formula; case; theory; remark; result
the gas-phase reaction ZnCl2(thf) → ZnCl2 + THF; thf: tetrahydrofuran; a collision-limit estimate on ωB97M(2)//PBE0-D3(BJ); not checked against measurements; "log10 of an upper bound on the high-pressure rate constant in s⁻¹ (200 °C) 8.6; log10 of an upper bound on the high-pressure rate constant in s⁻¹ (300 °C) 10.2; log10 of an upper bound on the high-pressure rate constant in s⁻¹ (400 °C) 11.2"
gas-phase reaction ZnMe(CH2tBu) → ZnMe + CH2tBu; -; a collision-limit estimate on ωB97M-V//PBE0-D3(BJ); not checked against measurements; "log10 of an upper bound on the high-pressure rate constant in s⁻¹ (200 °C) -13.7; log10 of an upper bound on the high-pressure rate constant in s⁻¹ (300 °C) -8.0; log10 of an upper bound on the high-pressure rate constant in s⁻¹ (400 °C) -3.9"
gas-phase reaction GeF3(OH) → GeF3 + OH; -; a collision-limit estimate on CCSD(T)//PBE0-D3(BJ); not checked against measurements; "log10 of an upper bound on the high-pressure rate constant in s⁻¹ (200 °C) -31.4; log10 of an upper bound on the high-pressure rate constant in s⁻¹ (300 °C) -22.9; log10 of an upper bound on the high-pressure rate constant in s⁻¹ (400 °C) -16.9"
gas-phase reaction Ti(NMe2)(OMe)3 → Ti(OMe)3 + NMe2; -; a collision-limit estimate on ωB97M(2)//PBE0-D3(BJ); not checked against measurements; "log10 of an upper bound on the high-pressure rate constant in s⁻¹ (200 °C) -11.6; log10 of an upper bound on the high-pressure rate constant in s⁻¹ (300 °C) -5.9; log10 of an upper bound on the high-pressure rate constant in s⁻¹ (400 °C) -1.9"
gas-phase reaction GaEt2 → GaEt + Et; -; a collision-limit estimate on r2SCAN-D4//PBE0-D3(BJ); not checked against measurements; "log10 of an upper bound on the high-pressure rate constant in s⁻¹ (200 °C) 5.6; log10 of an upper bound on the high-pressure rate constant in s⁻¹ (300 °C) 8.0; log10 of an upper bound on the high-pressure rate constant in s⁻¹ (400 °C) 9.7"
gas-phase reaction [AlH2Cl]2 → 2 AlH2Cl; -; a collision-limit estimate on ωB97M(2)//PBE0-D3(BJ); not checked against measurements; "log10 of an upper bound on the high-pressure rate constant in s⁻¹ (200 °C) 3.9; log10 of an upper bound on the high-pressure rate constant in s⁻¹ (300 °C) 6.2; log10 of an upper bound on the high-pressure rate constant in s⁻¹ (400 °C) 7.8"
gas-phase reaction YCl3(py) → YCl3 + pyridine; py: pyridine; a collision-limit estimate on PBE0-D3(BJ); not checked against measurements; "log10 of an upper bound on the high-pressure rate constant in s⁻¹ (200 °C) 0.5; log10 of an upper bound on the high-pressure rate constant in s⁻¹ (300 °C) 3.5; log10 of an upper bound on the high-pressure rate constant in s⁻¹ (400 °C) 5.6"
gas-phase reaction BF3 → BF2 + F; -; a collision-limit estimate on r2SCAN-D4//PBE0-D3(BJ); not checked against measurements; "log10 of an upper bound on the high-pressure rate constant in s⁻¹ (200 °C) -58.5; log10 of an upper bound on the high-pressure rate constant in s⁻¹ (300 °C) -45.2; log10 of an upper bound on the high-pressure rate constant in s⁻¹ (400 °C) -35.8"
gas-phase reaction Ba(NEt2)2 → Ba(NEt2) + NEt2; -; a collision-limit estimate on r2SCAN-D4//PBE0-D3(BJ); not checked against measurements; "log10 of an upper bound on the high-pressure rate constant in s⁻¹ (200 °C) -8.1; log10 of an upper bound on the high-pressure rate constant in s⁻¹ (300 °C) -3.2; log10 of an upper bound on the high-pressure rate constant in s⁻¹ (400 °C) 0.2"
gas-phase reaction Pt(CO)4 → Pt(CO)3 + CO; -; a collision-limit estimate on ωB97M-V//PBE0-D3(BJ); not checked against measurements; log10 of an upper bound on the high-pressure rate constant in s⁻¹ (200 °C) 13.0
the gas-phase reaction ZnHF → ZnF + H; -; a collision-limit estimate on r2SCAN-D4//PBE0-D3(BJ); not checked against measurements; "log10 of an upper bound on the high-pressure rate constant in s⁻¹ (200 °C) -20.4; log10 of an upper bound on the high-pressure rate constant in s⁻¹ (300 °C) -14.0; log10 of an upper bound on the high-pressure rate constant in s⁻¹ (400 °C) -9.4"
gas-phase reaction ZrCl(OMe)3 → ZrCl(OMe)2 + OMe; -; a collision-limit estimate on CCSD(T)//PBE0-D3(BJ); not checked against measurements; "log10 of an upper bound on the high-pressure rate constant in s⁻¹ (200 °C) -32.9; log10 of an upper bound on the high-pressure rate constant in s⁻¹ (300 °C) -23.6; log10 of an upper bound on the high-pressure rate constant in s⁻¹ (400 °C) -17.1"
the gas-phase reaction TiHCl3 → TiHCl2 + Cl; -; a collision-limit estimate on r2SCAN-D4//PBE0-D3(BJ); not checked against measurements; "log10 of an upper bound on the high-pressure rate constant in s⁻¹ (200 °C) -30.6; log10 of an upper bound on the high-pressure rate constant in s⁻¹ (300 °C) -22.2; log10 of an upper bound on the high-pressure rate constant in s⁻¹ (400 °C) -16.4"
gas-phase reaction [NbF5]2 → 2 NbF5; -; a collision-limit estimate on r2SCAN-D4//PBE0-D3(BJ); not checked against measurements; "log10 of an upper bound on the high-pressure rate constant in s⁻¹ (200 °C) 8.9; log10 of an upper bound on the high-pressure rate constant in s⁻¹ (300 °C) 10.6; log10 of an upper bound on the high-pressure rate constant in s⁻¹ (400 °C) 11.7"
gas-phase reaction InCl(NMe2)2 → InCl(NMe2) + NMe2; -; a collision-limit estimate on r2SCAN-D4//PBE0-D3(BJ); "not checked against measurements; a structure keeps a stray imaginary mode"; "log10 of an upper bound on the high-pressure rate constant in s⁻¹ (200 °C) 0.7; log10 of an upper bound on the high-pressure rate constant in s⁻¹ (300 °C) 4.2; log10 of an upper bound on the high-pressure rate constant in s⁻¹ (400 °C) 6.7"
the gas-phase reaction LaCp2(SiMe3) → LaCp2 + SiMe3; -; a collision-limit estimate on ωB97M(2)//PBE0-D3(BJ); not checked against measurements; "log10 of an upper bound on the high-pressure rate constant in s⁻¹ (200 °C) -6.6; log10 of an upper bound on the high-pressure rate constant in s⁻¹ (300 °C) -2.2; log10 of an upper bound on the high-pressure rate constant in s⁻¹ (400 °C) 0.9"
gas-phase reaction GeMe2Cl2 → GeMeCl2 + Me; -; a collision-limit estimate on r2SCAN-D4//PBE0-D3(BJ); not checked against measurements; "log10 of an upper bound on the high-pressure rate constant in s⁻¹ (200 °C) -14.6; log10 of an upper bound on the high-pressure rate constant in s⁻¹ (300 °C) -8.8; log10 of an upper bound on the high-pressure rate constant in s⁻¹ (400 °C) -4.7"
gas-phase reaction Hf(CF3)(OMe)3 → Hf(CF3)(OMe)2 + OMe; -; a collision-limit estimate on ωB97M(2)//PBE0-D3(BJ); "not checked against measurements; a species has a lower, rearranged form"; "log10 of an upper bound on the high-pressure rate constant in s⁻¹ (200 °C) -37.6; log10 of an upper bound on the high-pressure rate constant in s⁻¹ (300 °C) -27.4; log10 of an upper bound on the high-pressure rate constant in s⁻¹ (400 °C) -20.3"
gas-phase reaction Zn(NEt2)2 → Zn(NEt2) + NEt2; -; a collision-limit estimate on r2SCAN-D4//PBE0-D3(BJ); not checked against measurements; "log10 of an upper bound on the high-pressure rate constant in s⁻¹ (200 °C) -10.6; log10 of an upper bound on the high-pressure rate constant in s⁻¹ (300 °C) -5.1; log10 of an upper bound on the high-pressure rate constant in s⁻¹ (400 °C) -1.3"
gas-phase reaction NbCl4Br → NbCl4 + Br; -; a collision-limit estimate on PBE0-D3(BJ); not checked against measurements; "log10 of an upper bound on the high-pressure rate constant in s⁻¹ (200 °C) -7.0; log10 of an upper bound on the high-pressure rate constant in s⁻¹ (300 °C) -2.9; log10 of an upper bound on the high-pressure rate constant in s⁻¹ (400 °C) 0.0"
gas-phase reaction CrCl2 → CrCl + Cl; -; a collision-limit estimate on ωB97M-V//PBE0-D3(BJ); not checked against measurements; "log10 of an upper bound on the high-pressure rate constant in s⁻¹ (200 °C) -25.1; log10 of an upper bound on the high-pressure rate constant in s⁻¹ (300 °C) -18.0; log10 of an upper bound on the high-pressure rate constant in s⁻¹ (400 °C) -13.0"
gas-phase reaction SiCl2(OiPr)2 → SiCl2(OiPr) + OiPr; -; a collision-limit estimate on r2SCAN-D4//PBE0-D3(BJ); not checked against measurements; "log10 of an upper bound on the high-pressure rate constant in s⁻¹ (200 °C) -31.2; log10 of an upper bound on the high-pressure rate constant in s⁻¹ (300 °C) -22.1; log10 of an upper bound on the high-pressure rate constant in s⁻¹ (400 °C) -15.6"
the gas-phase reaction GaH2 → GaH + H; -; a collision-limit estimate on CCSD(T)//PBE0-D3(BJ); not checked against measurements; "log10 of an upper bound on the high-pressure rate constant in s⁻¹ (200 °C) -2.1; log10 of an upper bound on the high-pressure rate constant in s⁻¹ (300 °C) 0.9; log10 of an upper bound on the high-pressure rate constant in s⁻¹ (400 °C) 3.1"
gas-phase reaction Si(nPr)Cl3 → Si(nPr)Cl2 + Cl; -; a collision-limit estimate on CCSD(T)//PBE0-D3(BJ); not checked against measurements; "log10 of an upper bound on the high-pressure rate constant in s⁻¹ (200 °C) -33.9; log10 of an upper bound on the high-pressure rate constant in s⁻¹ (300 °C) -25.0; log10 of an upper bound on the high-pressure rate constant in s⁻¹ (400 °C) -18.7"
gas-phase reaction In(tfac) → In + tfac; tfac: trifluoroacetylacetonato; a collision-limit estimate on CCSD(T)//PBE0-D3(BJ); "not checked against measurements; spin-orbit coupling is treated only roughly"; "log10 of an upper bound on the high-pressure rate constant in s⁻¹ (200 °C) -25.8; log10 of an upper bound on the high-pressure rate constant in s⁻¹ (300 °C) -18.4; log10 of an upper bound on the high-pressure rate constant in s⁻¹ (400 °C) -13.1"
the gas-phase reaction Se(NH2)2 → Se(NH2) + NH2; -; a collision-limit estimate on ωB97M(2)//PBE0-D3(BJ); not checked against measurements; "log10 of an upper bound on the high-pressure rate constant in s⁻¹ (200 °C) -7.5; log10 of an upper bound on the high-pressure rate constant in s⁻¹ (300 °C) -3.0; log10 of an upper bound on the high-pressure rate constant in s⁻¹ (400 °C) 0.2"
gas-phase reaction BMe2(NEtMe) → BMe2 + NEtMe; -; a collision-limit estimate on ωB97M-V//PBE0-D3(BJ); not checked against measurements; "log10 of an upper bound on the high-pressure rate constant in s⁻¹ (200 °C) -36.7; log10 of an upper bound on the high-pressure rate constant in s⁻¹ (300 °C) -26.7; log10 of an upper bound on the high-pressure rate constant in s⁻¹ (400 °C) -19.7"
gas-phase reaction CuCl(PMe3) → CuCl + PMe3; -; a collision-limit estimate on ωB97M(2)//PBE0-D3(BJ); not checked against measurements; "log10 of an upper bound on the high-pressure rate constant in s⁻¹ (200 °C) -8.9; log10 of an upper bound on the high-pressure rate constant in s⁻¹ (300 °C) -4.3; log10 of an upper bound on the high-pressure rate constant in s⁻¹ (400 °C) -1.0"
gas-phase reaction Ir(thd)(CO)2 → Ir(thd)(CO) + CO; thd: 2,2,6,6-tetramethyl-3,5-heptanedionato; a collision-limit estimate on PBE0-D3(BJ); not checked against measurements; "log10 of an upper bound on the high-pressure rate constant in s⁻¹ (200 °C) -14.9; log10 of an upper bound on the high-pressure rate constant in s⁻¹ (300 °C) -9.0; log10 of an upper bound on the high-pressure rate constant in s⁻¹ (400 °C) -4.9"
gas-phase reaction Mo(cod)(CO)4 → Mo(cod)(CO)3 + CO; cod: 1,5-cyclooctadiene; a collision-limit estimate on ωB97M(2)//PBE0-D3(BJ); not checked against measurements; "log10 of an upper bound on the high-pressure rate constant in s⁻¹ (200 °C) 1.0; log10 of an upper bound on the high-pressure rate constant in s⁻¹ (300 °C) 4.0; log10 of an upper bound on the high-pressure rate constant in s⁻¹ (400 °C) 6.2"
the gas-phase reaction IrCp(CO)(PEt3) → IrCp(CO) + PEt3; -; a collision-limit estimate on PBE0-D3(BJ); "not checked against measurements; a ground state's spin is unsure"; "log10 of an upper bound on the high-pressure rate constant in s⁻¹ (200 °C) -14.4; log10 of an upper bound on the high-pressure rate constant in s⁻¹ (300 °C) -8.3; log10 of an upper bound on the high-pressure rate constant in s⁻¹ (400 °C) -4.0"
gas-phase reaction Cu(OtBu) → Cu + OtBu; -; a collision-limit estimate on r2SCAN-D4//PBE0-D3(BJ); not checked against measurements; "log10 of an upper bound on the high-pressure rate constant in s⁻¹ (200 °C) -12.2; log10 of an upper bound on the high-pressure rate constant in s⁻¹ (300 °C) -7.2; log10 of an upper bound on the high-pressure rate constant in s⁻¹ (400 °C) -3.7"